{"compound": "H in an interstitial position in amorphous In-Ga-Sn-Zn oxide (In:Ga:Sn:Zn = 2:1:1:2)", "system": "average of all samples", "method": "HSE06 (relaxed in HSE06) + transition-state theory with r2SCAN prefactors", "remark": "a learned potential made the glass; the activation energy is too high, to judge by measurements on In-Ga-Zn oxides", "Ea(D) of the defect (q = +1, 100–400 °C) [eV]": 1.30}